Q: What does DFT (r2SCAN) give for an In atom (bonded to 6 O; to 5 O without the defect; 3.29 Å from the defect) at interstitial H (charge -1; as a hydroxyl; nearest metals In at 2.6 Å, In at 2.7 Å, In at 2.7 Å, In at 2.8 Å and In at 2.9 Å) in In2O3 in the amorphous phase (remark: not checked against measurements; a learned potential made the glass; it may ionize in a larger cell; metals trap two of the electrons, and in HSE06 such forms are almost never as stable as charge +1; without the cell's charged background, about 0.2 eV higher per unit of positive charge; with the core hole its sign may differ)?
A: The In 1s binding energy shift in the initial-state approximation, relative to the In mean in the pristine film is -0.16 eV and the initial-state ΔBE(In 1s) vs. the same atom without the defect is -0.21 eV.

Q: What does hybrid DFT (HSE06) give for a Pb-on-Zr substitution in orthorhombic ZrO2 (space group Pca21, no. 29) (remark: spin-orbit coupling matters here, and is left out; the host's gap may be too narrow)?
A: The trap level E_t − E_v (0/2-) is 2.94 eV and the trap depth E_c − E_t (0/2-) is 2.59 eV.

Q: What does DFT-PBEsol give for a single nickel atom adsorbed on the aluminum-terminated (210) face of NiAl in the CsCl structure (unreconstructed surface, lowest-energy termination) (remark: not checked against measurements)?
A: The E_form^eff (T = 300 °C, vs. bulk crystal at exact stoichiometry) is 0.54 eV.

Task: estimate the HSE06 on r²SCAN geometries result for an O atom (bonded to 4 In; 3.55 Å from the defect) at interstitial H (charge +1; as a hydroxyl; nearest metals In at 2.6 Å, In at 2.6 Å, In at 2.8 Å, In at 2.9 Å and In at 3.1 Å) in amorphous In-Ga-Zn oxide (In:Ga:Zn = 3:1:1) (remark: such values missed their lab check; a learned potential made the glass).
Answer: ¹⁷O quadrupole coupling C_Q (eQV_zz/h) -3.16 MHz

Q: What does transition-state theory on r²SCAN-D4//PBE0-D3(BJ) give for the gas-phase reaction GaH2(OEt) → GaH2(OH) + C2H4 (remark: not checked against measurements)?
A: The lg(k∞/s⁻¹) at T = 200 °C is -13.9, the lg(k∞/s⁻¹) at T = 300 °C is -9.1 and the lg(k∞/s⁻¹) at T = 400 °C is -5.7.

Q: What does r²SCAN+rVV10 give for the etch step (*Ge)3GeH + HF(g) + H2O(g) → (*Ge)2GeHF + *GeH + H2O(g) (HF breaking the Ge-Ge back bond, with H2O as the proton's relay) on H-terminated Ge(111) (one H per surface Ge atom) (lateral cell size: 1.25 nm²)?
A: The Ge-F distance at the transition state (a bond that the reaction forms) is 2.74 Å, the O-H distance at the transition state (a bond that the reaction forms) is 1.04 Å, the Ge-H distance at the transition state (a bond that the reaction forms) is 1.82 Å, the fluorine–hydrogen separation in the transition state for the bond that breaks is 1.40 Å, the oxygen–hydrogen separation in the transition state for the bond that breaks is 1.63 Å and the TS bond distance of the Ge–Ge bond cleaved in the reaction is 2.77 Å.

Task: estimate the transition-state theory on r²SCAN+rVV10 result for butylamine adsorbed on bare Ru(0001) (1.01 nm² cell).
Answer: Arrhenius activation energy of molecular desorption at 250 °C 1.78 eV, log10 of the desorption prefactor of the molecularly adsorbed species in s⁻¹ at 250 °C 18.1, log10 of the rate constant for non-dissociative desorption in s⁻¹ at 150 °C -3.1, log10 of the rate constant for non-dissociative desorption in s⁻¹ at 250 °C 1.0, log10 of the rate constant for non-dissociative desorption in s⁻¹ at 350 °C 3.7 and log10 of the rate constant for non-dissociative desorption in s⁻¹ at 450 °C 5.7

Q: What does rev-vdW-DF2 give for the band of the Si-O stretch of O bonded to Hf and Si (mixed with the Hf-O stretch of O bonded to Hf and Si; one mode per cell) at the reacting site after the step O-H* + Hf(NEtMe)4 → O-Hf(NEtMe)3* + HNEtMe on Si(100)-(2×1), with one OH and one H on each dimer, and every OH on the same side of the row (1.2 nm² cell) (remark: not checked against measurements; the product may have lower forms)?
A: The infrared band strength per cell for out-of-plane polarisation is 180 km/mol.